hybrid DFT (HSE06) run on potassium rubidium silver oxide KRb2Ag3O6 (space group C2/m, No. 12), C2/m ordering, 67% unlike pairs finished: enthalpy of formation = -0.5 eV/atom
PET-OMat-S (machine-learned potential) run on zirconium niobium nitride ZrNb4N5 (space group C2/m, No. 12) finished: enthalpy of formation = -1.1 eV/atom
DFT (PBEsol) run on La2PdCu (space group P4/mmm) finished: enthalpy of formation = -0.4 eV/atom
hybrid DFT (HSE06) run on HfSiO4 (space group F-43m) finished: enthalpy of formation = -3.2 eV/atom [experimental value: HfSiO4 (hafnon (zircon structure), I41/amd): formation enthalpy = -2050.6 kJ/mol (298 K, drop solution calorimetry)]
MS1 run on Y3GaO6 (space group R3) (remark: doubtful: it includes the strain energy of another functional's geometry) finished: enthalpy of formation = -3.2 eV/atom
DFT (r2SCAN) run on VPd3 (space group Pm-3m) finished: enthalpy of formation = -0.3 eV/atom
DFT (LDA) run on molybdenum tungsten selenide Mo3WSe12 (space group Cm, No. 8) (remark: doubtful: it includes the strain energy of another functional's geometry) finished: enthalpy of formation = 0.0 eV/atom
PET-OMat-S (machine-learned potential) run on Sb2 Sc2 Se3 Te3 (space group Imm2, No. 44) finished: enthalpy of formation = -0.6 eV/atom
DFT (PBEsol) run on Bi3 Ge1 Hg2 P1 Sn1 (space group P1, No. 1) finished: enthalpy of formation = 0.1 eV/atom
r²SCAN+rVV10 run on ScMnGe (space group I4/mmm) (remark: doubtful: it includes the strain energy of another functional's geometry) finished: enthalpy of formation = -0.7 eV/atom
DFT (PBEsol) run on strontium silicide SrSi6 (space group P4/mmm, No. 123) finished: enthalpy of formation = 0.2 eV/atom
r²SCAN+rVV10 run on Au5NiAs (space group P4/mmm) finished: enthalpy of formation = 0.2 eV/atom
DFT (PBEsol) run on La3Li3Bi4 (space group I-43d) finished: enthalpy of formation = -0.8 eV/atom
PET-OMat-S (machine-learned potential) run on C4 Hf5 N2 Ti1 (space group C2/m, No. 12) finished: enthalpy of formation = -1.3 eV/atom
rev-vdW-DF2 run on B2 C8 Hg1 N8 (space group P-3m1, No. 164) finished: enthalpy of formation = 0.3 eV/atom
SevenNet-l3i5 (machine-learned potential) run on Ca2 Cu4 Ge1 S8 Si1 (space group Amm2, No. 38) finished: enthalpy of formation = -0.8 eV/atom
DFT (r2SCAN) run on intermetallic VGa2 (space group P6_222, No. 180) finished: enthalpy of formation = 0.0 eV/atom
MACE-MPA-0 (machine-learned potential) run on K2ZrTaN6 (space group Fm-3m) finished: enthalpy of formation = 0.2 eV/atom
DFT (PBEsol) run on intermetallic AuCd2 (space group Immm, No. 71) finished: enthalpy of formation = -0.1 eV/atom
OFR2 run on intermetallic AuAgCu2In (space group R3m, No. 160) finished: enthalpy of formation = 0.1 eV/atom
PET-MAD-S 1.6 (machine-learned potential) run on SnC14Si (space group R3m) finished: enthalpy of formation = 0.6 eV/atom
PET-MAD-S 1.6+D3(BJ) (machine-learned potential) run on indium bismuthide (space group P4_2/mnm, No. 136) finished: enthalpy of formation = 0.0 eV/atom
PBEsol+D3 run on Al1 B1 Na2 O4 (space group I-4, No. 82) finished: enthalpy of formation = -2.6 eV/atom
DFT (r2SCAN) run on palladium iron telluride PdFe2Te4 (space group C2/m, No. 12) (remark: doubtful) finished: enthalpy of formation = -0.1 eV/atom
SevenNet-0+D3(BJ) (machine-learned potential) run on sodium lithium oxide NaLi3O4 (space group P1, No. 1), atomic ordering with P1 symmetry (remark: doubtful: a label or description may not fit the structure that was computed) finished: enthalpy of formation = -1.4 eV/atom
DFT (r2SCAN) run on UPdSb2 (space group P4/nmm) finished: enthalpy of formation = -0.6 eV/atom
PET-OMat-S (machine-learned potential) run on As6 Ba4 Bi1 Mg8 Sn1 (space group I-42m, No. 121) finished: enthalpy of formation = -0.6 eV/atom
MACE-MPA-0 (machine-learned potential) run on rhombohedral silver bismuth selenide (space group R-3m, No. 166) finished: enthalpy of formation = -0.3 eV/atom [experimental value: AgBiSe2 (P-3m1): formation enthalpy = -94.1 kJ/mol (298 K, EMF)]
DFT (LDA) run on calcium platinum phosphide CaPtP6 (space group C2/m, No. 12) (remark: doubtful: it includes the strain energy of another functional's geometry) finished: enthalpy of formation = -0.4 eV/atom
r²SCAN+SOC run on Ti5NbIr6 (space group Immm) finished: enthalpy of formation = -0.9 eV/atom
r²SCAN+SOC run on tantalum platinum germanide TaPtGe (space group P2_1/m, No. 11) finished: enthalpy of formation = -0.4 eV/atom
hybrid DFT (HSE06) run on Ag2 Ba2 Se1 Te2 (space group C2/m, No. 12) finished: enthalpy of formation = -1.3 eV/atom